Formula  Case  Functional  Remark  Result
gas-phase reaction InF(OH)2 → In(OH)2 + F  -  a collision-limit estimate on ωB97M(2)//PBE0-D3(BJ)  not checked against measurements  log10 of the upper-bound first-order rate constant (s⁻¹) in the high-pressure limit at 200 °C -32.4; log10 of the upper-bound first-order rate constant (s⁻¹) in the high-pressure limit at 300 °C -23.8; log10 of the upper-bound first-order rate constant (s⁻¹) in the high-pressure limit at 400 °C -17.7
the gas-phase reaction Sr(triaz)2 → Sr(triaz) + triaz  triaz: 1,3-diisopropyltriazenido  a collision-limit estimate on r²SCAN-D4//PBE0-D3(BJ)  not checked against measurements  log10 of the upper-bound first-order rate constant (s⁻¹) in the high-pressure limit at 200 °C -20.5; log10 of the upper-bound first-order rate constant (s⁻¹) in the high-pressure limit at 300 °C -13.3; log10 of the upper-bound first-order rate constant (s⁻¹) in the high-pressure limit at 400 °C -8.3
gas-phase reaction VBr4 → VBr3 + Br  -  a collision-limit estimate on CCSD(T)//PBE0-D3(BJ)  not checked against measurements; the program warned about an electronic state  log10 of the upper-bound first-order rate constant (s⁻¹) in the high-pressure limit at 200 °C -10.9; log10 of the upper-bound first-order rate constant (s⁻¹) in the high-pressure limit at 300 °C -6.0; log10 of the upper-bound first-order rate constant (s⁻¹) in the high-pressure limit at 400 °C -2.5
gas-phase reaction TeCl(NH2) → TeCl + NH2  -  a collision-limit estimate on PBE0-D3(BJ)  not checked against measurements; spin-orbit coupling is treated only roughly  log10 of the upper-bound first-order rate constant (s⁻¹) in the high-pressure limit at 200 °C -8.2; log10 of the upper-bound first-order rate constant (s⁻¹) in the high-pressure limit at 300 °C -3.7; log10 of the upper-bound first-order rate constant (s⁻¹) in the high-pressure limit at 400 °C -0.6
gas-phase reaction AlBr3(PH3) → AlBr3 + PH3  -  a collision-limit estimate on ωB97M(2)//PBE0-D3(BJ)  not checked against measurements  log10 of the upper-bound first-order rate constant (s⁻¹) in the high-pressure limit at 200 °C 9.2; log10 of the upper-bound first-order rate constant (s⁻¹) in the high-pressure limit at 300 °C 10.6; log10 of the upper-bound first-order rate constant (s⁻¹) in the high-pressure limit at 400 °C 11.6
gas-phase reaction La(NHtBu)3 → La(NHtBu)2 + NHtBu  -  a collision-limit estimate on PBE0-D3(BJ)  not checked against measurements  log10 of the upper-bound first-order rate constant (s⁻¹) in the high-pressure limit at 200 °C -18.4; log10 of the upper-bound first-order rate constant (s⁻¹) in the high-pressure limit at 300 °C -11.5; log10 of the upper-bound first-order rate constant (s⁻¹) in the high-pressure limit at 400 °C -6.7
gas-phase reaction InH3(AsH3) → InH3 + AsH3  -  a collision-limit estimate on ωB97M-V//PBE0-D3(BJ)  not checked against measurements; at the collision or kT/h limit  log10 of the upper-bound first-order rate constant (s⁻¹) in the high-pressure limit at 400 °C 13.1
gas-phase reaction PtCl → Pt + Cl  -  a collision-limit estimate on CCSD(T)//PBE0-D3(BJ)  not checked against measurements; spin-orbit coupling is treated only roughly; a ground state's spin is unsure; the program warned about an electronic state  log10 of the upper-bound first-order rate constant (s⁻¹) in the high-pressure limit at 200 °C -15.5; log10 of the upper-bound first-order rate constant (s⁻¹) in the high-pressure limit at 300 °C -10.2; log10 of the upper-bound first-order rate constant (s⁻¹) in the high-pressure limit at 400 °C -6.5
gas-phase reaction Li(NMe2) → Li + NMe2  -  a collision-limit estimate on PBE0-D3(BJ)  not checked against measurements  log10 of the upper-bound first-order rate constant (s⁻¹) in the high-pressure limit at 200 °C -7.3; log10 of the upper-bound first-order rate constant (s⁻¹) in the high-pressure limit at 300 °C -3.1; log10 of the upper-bound first-order rate constant (s⁻¹) in the high-pressure limit at 400 °C -0.2
the gas-phase reaction Be(OtBu)2 → Be(OtBu) + OtBu  -  a collision-limit estimate on r²SCAN-D4//PBE0-D3(BJ)  not checked against measurements  log10 of the upper-bound first-order rate constant (s⁻¹) in the high-pressure limit at 200 °C -35.0; log10 of the upper-bound first-order rate constant (s⁻¹) in the high-pressure limit at 300 °C -25.6; log10 of the upper-bound first-order rate constant (s⁻¹) in the high-pressure limit at 400 °C -18.9
the gas-phase reaction Zr(NHMe)(NMe2)3 → Zr(NMe2)3 + NHMe  -  a collision-limit estimate on PBE0-D3(BJ)  not checked against measurements  log10 of the upper-bound first-order rate constant (s⁻¹) in the high-pressure limit at 200 °C -22.4; log10 of the upper-bound first-order rate constant (s⁻¹) in the high-pressure limit at 300 °C -15.2; log10 of the upper-bound first-order rate constant (s⁻¹) in the high-pressure limit at 400 °C -10.2
gas-phase reaction Cu(nacnac)(OH2) → Cu(nacnac) + H2O  nacnac: N,N'-dimethyl-2,4-pentanediiminato  a collision-limit estimate on ωB97M(2)//PBE0-D3(BJ)  not checked against measurements  log10 of the upper-bound first-order rate constant (s⁻¹) in the high-pressure limit at 200 °C 12.8
gas-phase reaction Ba(NMe2)2 → Ba(NMe2) + NMe2  -  a collision-limit estimate on ωB97M-V//PBE0-D3(BJ)  not checked against measurements  log10 of the upper-bound first-order rate constant (s⁻¹) in the high-pressure limit at 200 °C -10.2; log10 of the upper-bound first-order rate constant (s⁻¹) in the high-pressure limit at 300 °C -5.1; log10 of the upper-bound first-order rate constant (s⁻¹) in the high-pressure limit at 400 °C -1.5
gas-phase reaction GaBr3(py) → GaBr3 + pyridine  py: pyridine  a collision-limit estimate on r²SCAN-D4//PBE0-D3(BJ)  not checked against measurements  log10 of the upper-bound first-order rate constant (s⁻¹) in the high-pressure limit at 200 °C 2.9; log10 of the upper-bound first-order rate constant (s⁻¹) in the high-pressure limit at 300 °C 5.5; log10 of the upper-bound first-order rate constant (s⁻¹) in the high-pressure limit at 400 °C 7.3
gas-phase reaction CuCp(vtms) → CuCp + SiMe3(vinyl)  vtms: vinyltrimethylsilane  a collision-limit estimate on CCSD(T)//PBE0-D3(BJ)  not checked against measurements  log10 of the upper-bound first-order rate constant (s⁻¹) in the high-pressure limit at 200 °C -4.4; log10 of the upper-bound first-order rate constant (s⁻¹) in the high-pressure limit at 300 °C -0.3; log10 of the upper-bound first-order rate constant (s⁻¹) in the high-pressure limit at 400 °C 2.5
gas-phase reaction ReO3F → ReO3 + F  -  a collision-limit estimate on r²SCAN-D4//PBE0-D3(BJ)  not checked against measurements  log10 of the upper-bound first-order rate constant (s⁻¹) in the high-pressure limit at 200 °C -42.0; log10 of the upper-bound first-order rate constant (s⁻¹) in the high-pressure limit at 300 °C -31.6; log10 of the upper-bound first-order rate constant (s⁻¹) in the high-pressure limit at 400 °C -24.3
the gas-phase reaction Cu(acac)(NCMe) → Cu(acac) + MeCN  NCMe: acetonitrile, acac: acetylacetonato  a collision-limit estimate on ωB97M(2)//PBE0-D3(BJ)  not checked against measurements  log10 of the upper-bound first-order rate constant (s⁻¹) in the high-pressure limit at 200 °C 2.5; log10 of the upper-bound first-order rate constant (s⁻¹) in the high-pressure limit at 300 °C 4.9; log10 of the upper-bound first-order rate constant (s⁻¹) in the high-pressure limit at 400 °C 6.6
gas-phase reaction Y(SH)3 → Y(SH)2 + SH  -  a collision-limit estimate on ωB97M(2)//PBE0-D3(BJ)  not checked against measurements  log10 of the upper-bound first-order rate constant (s⁻¹) in the high-pressure limit at 200 °C -25.4; log10 of the upper-bound first-order rate constant (s⁻¹) in the high-pressure limit at 300 °C -17.9; log10 of the upper-bound first-order rate constant (s⁻¹) in the high-pressure limit at 400 °C -12.6
the gas-phase reaction AlCl3(PMe3) → AlCl3 + PMe3  -  a collision-limit estimate on ωB97M-V//PBE0-D3(BJ)  not checked against measurements  log10 of the upper-bound first-order rate constant (s⁻¹) in the high-pressure limit at 200 °C 1.9; log10 of the upper-bound first-order rate constant (s⁻¹) in the high-pressure limit at 300 °C 4.8; log10 of the upper-bound first-order rate constant (s⁻¹) in the high-pressure limit at 400 °C 6.8
gas-phase reaction [GeF2]2 → 2 GeF2  -  a collision-limit estimate on CCSD(T)//PBE0-D3(BJ)  not checked against measurements  log10 of the upper-bound first-order rate constant (s⁻¹) in the high-pressure limit at 200 °C 8.6; log10 of the upper-bound first-order rate constant (s⁻¹) in the high-pressure limit at 300 °C 10.2; log10 of the upper-bound first-order rate constant (s⁻¹) in the high-pressure limit at 400 °C 11.3
gas-phase reaction SnMe3(vinyl) → SnMe3 + vinyl  -  a collision-limit estimate on ωB97M-V//PBE0-D3(BJ)  not checked against measurements  log10 of the upper-bound first-order rate constant (s⁻¹) in the high-pressure limit at 200 °C -16.9; log10 of the upper-bound first-order rate constant (s⁻¹) in the high-pressure limit at 300 °C -10.6; log10 of the upper-bound first-order rate constant (s⁻¹) in the high-pressure limit at 400 °C -6.3
gas-phase reaction Si(OH)2 → Si(OH) + OH  -  a collision-limit estimate on ωB97M(2)//PBE0-D3(BJ)  not checked against measurements  log10 of the upper-bound first-order rate constant (s⁻¹) in the high-pressure limit at 200 °C -40.5; log10 of the upper-bound first-order rate constant (s⁻¹) in the high-pressure limit at 300 °C -30.3; log10 of the upper-bound first-order rate constant (s⁻¹) in the high-pressure limit at 400 °C -23.2
gas-phase reaction Ga(CF3)Cl2 → Ga(CF3)Cl + Cl  -  a collision-limit estimate on r²SCAN-D4//PBE0-D3(BJ)  not checked against measurements  log10 of the upper-bound first-order rate constant (s⁻¹) in the high-pressure limit at 200 °C -27.9; log10 of the upper-bound first-order rate constant (s⁻¹) in the high-pressure limit at 300 °C -20.1; log10 of the upper-bound first-order rate constant (s⁻¹) in the high-pressure limit at 400 °C -14.7
gas-phase reaction GeCl3(NMe2) → GeCl3 + NMe2  -  a collision-limit estimate on ωB97M(2)//PBE0-D3(BJ)  not checked against measurements  log10 of the upper-bound first-order rate constant (s⁻¹) in the high-pressure limit at 200 °C -15.0; log10 of the upper-bound first-order rate constant (s⁻¹) in the high-pressure limit at 300 °C -8.9; log10 of the upper-bound first-order rate constant (s⁻¹) in the high-pressure limit at 400 °C -4.7